Calculated properties

- rhombohedral LaAlO3 (#167), substitutional Mg impurity at the Al site paired with a substitutional F impurity at the O site, charge 0, atom: F with 1 Al at 1.94 Å, 1 Mg at 2.02 Å and 4 La at 2.59 to 2.91 Å, part of the defect: HSE06 ΔSCF on r²SCAN geometries (remark: such values missed their lab check, which had only other elements) core-level F 1s binding-energy shift (relative to F on O's site at charge +1) -0.17 eV
- hydroxylated wurtzite ZnO(0001), with 5.6 bridging OH per nm², band of the O-H stretch of hydrogen-bonded OH bonded to Hf and Zn (one mode per cell) at the reacting site after the step O-H* + HfCl4 → O-HfCl3* + HCl, 1.1 nm² cell: r²SCAN+rVV10 (remark: the slab has an unscreened polarization field; the product may have lower forms) mean length of the stretching bonds 1.064 Å, Cartesian force constant between the bond's two atoms (along the bond) 15.2 eV/Å², hydrogen-bond length from H to O 1.43 Å
- HfZrO4 (Pc), Rh on Hf's site, net spin 1 μB at charge -4 and 0 μB at charge -5, in a metastable form at charge -5: HSE06 (remark: it has rearranged away from the named sites; one charge is never the lowest (negative U)) mass-weighted displacement ΔQ between the charge states (-4/-5) 3.61 amu^½ Å, largest displacement of an atom between the charge states (-4/-5) 0.25 Å
- gaseous V(OH)(OEt)3, name: triethoxo(hydroxo)vanadium: binary-encounter-Bethe (BEB) theory on Hartree-Fock orbitals with an ωB97M-V threshold (remark: not checked against measurements) total electron-impact ionization cross section at 8 eV 0.0100 Å², total electron-impact ionization cross section at 10 eV 0.147 Å², total electron-impact ionization cross section at 12 eV 0.292 Å², total electron-impact ionization cross section at 15 eV 1.70 Å², total electron-impact ionization cross section at 20 eV 6.35 Å², total electron-impact ionization cross section at 30 eV 14.3 Å²
- ZnTe (#216), substitutional Gd impurity at the Zn site: r²SCAN+rVV10 unpaired electrons outside 4f shells (charge +1) 0.0, unpaired electrons outside 4f shells (charge 0) 1, unpaired electrons outside 4f shells (charge -1) 0.0
- interstitial O2 in amorphous InGaZnO_x (In:Ga:Zn = 2:1:3): r²SCAN (remark: a learned potential made the glass; not checked against measurements, and a related check on crystals missed) standard deviation over sites beside voids of the transition level (0/-2) 0.21 eV, standard deviation over sites beside voids of the transition level (0/-1) 0.23 eV, standard deviation over sites beside voids of the transition level (-1/-2) 0.28 eV
- IrO2(100)(O-terminated)/HfO2(001)/IrO2(100)(O-terminated) supercell in short circuit, with HfO2 in the monoclinic P21/c phase, 8 cation planes thick, clamped to the polar phase's lattice, twofold axis a along the polar phase's long axis, rutile IrO2 strained to fit the film, abrupt single-domain model, planes counted from an interface, mean of both sides: r²SCAN+rVV10 (remark: not checked against measurements; the electrode is strained by up to 5.1%; an electrode reconstructed) density of states at the Fermi level in cation plane 1 0.0485 per eV per cation, density of states at the Fermi level in cation plane 2 0.00205 per eV per cation, density of states at the Fermi level in cation plane 3 0.000195 per eV per cation, density of states at the Fermi level in cation plane 4 1.65e-05 per eV per cation
- Si(001)-(2×1) with all other surface sites capped by H, reaction GeH3Cl(g) → GeH3* + Cl* (dissociative adsorption) at neighbouring atoms of two dimers in one row (bare Si and bare Si), in-plane supercell area 2.36 nm²: r²SCAN+rVV10 (remark: not checked against measurements) adsorption energy before reaction (negative if bound) -0.43 eV, reaction energy (from the separated reactants to the product) -2.94 eV
- bixbyite In2O3 (#206), substitutional Zn impurity at the In site paired with a substitutional Ga impurity at the In site, charge 0, spin 1/2, on the In site with 6 O at a mean 2.18 Å and the In site with 6 O at a mean 2.19 Å, about C1 symmetry, nucleus: In with 6 O at 2.13 to 2.27 Å, 4.83 Å from the atom with the most spin: r²SCAN on HSE06 geometries (remark: a lower, rearranged state exists) net spin on the atom (in its Voronoi cell) 0.001 electrons
- MFM capacitor at V = 0 (film: Pca21 ZrO2 (001), both electrodes: IrO2 (100) with O termination), 8 cation planes thick, rutile IrO2 strained to fit the film, single domain, polarization counted from cubic fluorite, polarized from bottom to top, with one O moved from the film's outermost layer into the electrode at the top interface, one per 80 Å², neutral cell: PBEsol on r²SCAN+rVV10 geometries (remark: the same calculation in r2SCAN+rVV10 missed its lab check; an electrode reconstructed; the film didn't stay uniform, so its phase and any polarization are only the starting ones) energy to move that O into the electrode 5.59 eV
- gaseous ZrF4(PMe3), name: tetrafluoro(trimethylphosphine)zirconium: binary-encounter-Bethe (BEB) theory on G0W0 levels//ωB97X-D3(BJ) (remark: not checked against measurements) total electron-impact ionization cross section at 12 eV 0.253 Å², total electron-impact ionization cross section at 15 eV 1.18 Å², total electron-impact ionization cross section at 20 eV 5.49 Å², total electron-impact ionization cross section at 30 eV 12.3 Å², total electron-impact ionization cross section at 50 eV 18.5 Å², total electron-impact ionization cross section at 70 eV 20.5 Å²
- tetragonal P42/nmc HfO2 co-doped with Y on 3.12% of cation sites and H on 1.56% of anion sites, fully relaxed Hf31YO63H supercell, one special quasi-random structure: r²SCAN+rVV10 mean Born effective charge of Y 3.87 e, mean Born effective charge of Hf 5.26 e, mean Born effective charge of O -2.64 e, mean Born effective charge of H -0.94 e
- gaseous WF3, name: tungsten trifluoride: binary-encounter-Bethe (BEB) theory on Hartree-Fock orbitals with an ωB97M-V threshold (remark: not checked against measurements; a ground state's spin is unsure) total electron-impact ionization cross section at 10 eV 0.0986 Å², total electron-impact ionization cross section at 12 eV 0.356 Å², total electron-impact ionization cross section at 15 eV 0.793 Å², total electron-impact ionization cross section at 20 eV 1.67 Å²
- one hafnium atom on free-standing monolayer 1H-MoSe2 with oxygen in place of one selenium of the upper face, at the site where it settles coming from above: r²SCAN+rVV10 (remark: this method missed its lab check) height above the sheet's mid-plane 2.15 Å
- vacuum-separated HfO2 (100) slab containing 6 cation planes and constructed from the non-centrosymmetric orthorhombic structure (space group Pca2_1), polar c axis, 1×2 surface cell (51 Å²), unpassivated, 1 Be_Hf + 1 V_O per cell, Be in the surface cation layer: one-shot HSE06 on r²SCAN+rVV10 orbitals and geometries (remark: not checked against measurements; the doped film is only metastable; the k-mesh can miss a band edge) ionisation energy (face near the dopants) 8.27 eV, ionisation energy (far face) 8.22 eV, electron affinity (face near the dopants) 2.95 eV, electron affinity (far face) 2.90 eV, calculated band gap (counting any surface states) 5.32 eV
- Nb2N (#162), substitutional Li impurity at the Nb site, element-rich limits at μ_i = μ_i(pure element) or where a vacancy formation energy reaches zero, other compounds neglected: optB86b-vdW on r²SCAN geometries (remark: not checked against measurements) solution energy (Nb-rich, Li from bulk Li) 1.26 eV, solution energy (N-rich, Li from bulk Li) -0.32 eV
- near-interface Si dangling bond with three O back-bonds at SiO2/Si-strained Si0.75Ge0.25(001), 3.6 Å into the amorphous SiO2 from interface 2, total charge 0, reaction: Si• + NH3 → Si-NH2 + H: RPBE (remark: one path at one site in one model; the bonds that change differ from those named; an end point may not be fully relaxed; not checked against measurements) energy of the transition state relative to the neutral dangling bond alone and NH3 in the gas 0.45 eV
- ZrC (#225), O_i diffusion, O_C at rest (C ejected), p(O2) = 1 bar, infinite dilution, compound formation suppressed: r²SCAN+rVV10 + harmonic transition-state theory on rescaled r²SCAN geometries and vibrations (remark: not checked against measurements; reaching this path from the most stable site may cost more; beyond the dilute limit, so only a formal value) log10 of the permeability in atoms/(m s) (100 °C) 5.4, log10 of the permeability in atoms/(m s) (400 °C) 11.0, log10 of the permeability in atoms/(m s) (800 °C) 13.7
- H/GaN(0001), neutral P atom on N's site, 0.75 ML H coverage, 1.05 nm² surface cell: ωB97M-V//r²SCAN+rVV10 (remark: r2SCAN+rVV10 missed its lab check; includes a rearrangement of the surface) segregation energy from the sixth atomic layer to the fourth atomic layer (negative if favourable) -0.26 eV
- polar orthorhombic (Pca21) HfO2 with Sc on 3.12% of the cation sites and H on 1.56% of the anion sites, zero stress, single Hf31ScO63H SQS cell, homogeneous polarization switching with polar and spacer layers interchanged: HSE06 on r²SCAN+rVV10 geometries (remark: another path to the same state is lower) calculated band gap (at the transition state) 6.31 eV
- adsorbate-free In0.5Ga0.5As(110), etch step *AsH + HCl(g) → Cl (on 1 In) + *AsH-H (HCl splitting its H-Cl bond; once the site has reacted with 1 HCl), A_cell = 1.46 nm²: HSE06-D3(BJ)//r²SCAN+rVV10 (remark: not checked against measurements; the alloy is an ordered stand-in) adsorption energy before reaction (negative if bound) -0.79 eV, reaction energy (from the separated reactants to the product) -0.44 eV
- Ta2C (#164), interstitial vanadium diffusion: r²SCAN Bader charge of V (in the lowest state) -0.40 e, magnetic moment of V (in the lowest state) 0 μB, relaxation volume (in the lowest state) 17.1 Å³, shortest V-Ta distance (in the lowest state) 2.37 Å, shortest V-C distance (in the lowest state) 2.39 Å
- non-crystalline ZnSnO3, one Ne atom, at rest in the lowest-energy site of one cell, centered 2.44 Å from the nearest atom of the pristine glass, shortest contact Ne–O 2.53 Å: r²SCAN+rVV10 (remark: a learned potential made the glass; the energy may include a settling of the glass) Bader charge of Ne -0.05 e, largest displacement of an atom of the glass 0.42 Å, strain energy of the glass 0.07 eV
- AuAl2 (#225), freestanding 0.69 nm thick membrane with (111) surface orientation, made, 6 atomic layers, Al termination top and bottom, bulk-truncated d_12(Al–Au) = 0.87 Å: PBEsol on rescaled r²SCAN geometries (remark: not checked against measurements) excess energy over the bulk crystal (0 K) 0.386 eV/atom, excess energy per nominal surface area (0 K) 1.19 J/m²
- the reaction Al(CH3)2Cl* → Al(CH3)2* + Cl* on Al-terminated Al3Ti(110) precovered with 8.6 Br per nm², 1.4 nm² cell: rev-vdW-DF2 (remark: the layer has a lower arrangement that the search missed; the surface itself rearranges; counts from the reactant's rearranged layer; the top may be too high, as its layer is in a higher form than the reactant's; may include a further rebuilding of the surface) Al-Cl distance in the transition state (breaking bond) 2.97 Å, magnitude of the transition state's imaginary frequency (rigid slab) 64 cm-1, net Bader charge on the adsorbate in the transition state 0.00 e, zero-point correction to the forward barrier 0.01 eV
- IrCl(CO)3* → IrCl(CO)2* + CO* step on a mixed Al/Ir-terminated IrAl(110) slab carrying 7.8 co-adsorbed H per nm², slab cell with a surface area of 1.02 nm²: harmonic transition-state theory on r²SCAN+rVV10//rev-vdW-DF2 (remark: the same calculation in rev-vdW-DF2 missed its lab check on clean surfaces' barriers; a bond is so stretched that an adsorbate may be little more than its pieces; an adsorbed state may be short-lived; the layer rearranges into a higher form than its reference, and a lower one may exist; may be too fast, as any rise to the separated fragments isn't counted; further bonds break past the saddle) log10 of the forward rate constant in s⁻¹ (200 °C) 6.4, log10 of the forward rate constant in s⁻¹ (300 °C) 7.5, log10 of the forward rate constant in s⁻¹ (400 °C) 8.2
- C_Ga substitutional defect near the Al2O3/GaN(0001) interface, 1.3 Å into the GaN from its (0001) gallium-face interface with Al2O3 (interface 1): HSE06 (remark: one site in one model; this method missed its lab check) transition level above valence band of GaN (+1/0) 2.67 eV
- free-standing (101) slab of tetragonal (P42/nmc) HfO2 with 5 cation layers, indices referred to a 3.6 × 3.6 × 5.2 Å cell, 4 O adsorbed as peroxide per 45 Å² surface cell on each side: r²SCAN+rVV10 (remark: not checked against measurements; it may have no barrier to the lower form; only metastable; the k-mesh can miss a band edge) electron affinity (from the bulk band edge, mean of both faces) 3.04 eV
- hexagonal La2O3, substitutional Sr impurity at the La site paired with a substitutional Si impurity at the La site, charge -2, C1 symmetry, atom: the defect's Si, with 3 O as neighbours: r²SCAN (remark: the structure may be metastable in r2SCAN) on-site force constant (stiffest axis, with all other atoms held) 24.9 eV/Å², on-site force constant (middle axis, with all other atoms held) 22.6 eV/Å², on-site force constant (softest axis, with all other atoms held) 12.9 eV/Å²
- rutile GeO2 (#136), substitutional Cu impurity at the Ge site, charge +1, spin 2, about C2v symmetry, nucleus: O with 3 Ge at 1.87 to 1.90 Å, 4.34 Å from the atom with the most spin, mean of 2 alike: PBEsol on HSE06 geometries (remark: not a gapped ground state in this method) isotropic ¹⁷O hyperfine coupling a -2.70 MHz, axial ¹⁷O hyperfine coupling b (A∥ = a + 2b) -0.67 MHz, quadrupole coupling eQVzz/h of ¹⁷O 7.66 MHz, net spin on the atom (in its Voronoi cell) 0.029 electrons
- wurtzite-type Al0.67Sc0.33N(0001) capacitor with Ta-terminated TaN(111) electrodes at zero bias, 8 cation planes thick, ordered alloy with zigzag chains of the rarer cation, rock-salt TaN strained to fit the film, abrupt single-domain model, polarized from bottom to top, with one N vacancy in the outermost layer at the top interface, one per 55 Å², neutral cell, planes counted from the interface that the polarization points away from: r²SCAN+rVV10 (remark: not checked against measurements; the electrode is strained by up to 5.4%; an electrode reconstructed) defect-induced band shift relative to the Fermi level in cation plane 1 0.00 eV, defect-induced band shift relative to the Fermi level in cation plane 2 -0.01 eV, defect-induced band shift relative to the Fermi level in cation plane 3 -0.03 eV, defect-induced band shift relative to the Fermi level in cation plane 4 -0.04 eV, defect-induced band shift relative to the Fermi level in cation plane 5 -0.05 eV, defect-induced band shift relative to the Fermi level in cation plane 6 -0.08 eV
- bare α-quartz SiO2(0001) surface, dangling bonds closed by siloxane bridges, band of the umbrella of CH3 bonded to Si (3 modes per cell) at the reacting site after the step SiMe3(NMe2) → SiMe3* + NMe2*, 1.4 nm² per periodic cell: PBEsol (remark: not checked against measurements; the product may have lower forms) infrared intensity (per cell, field normal to the surface) 19 km/mol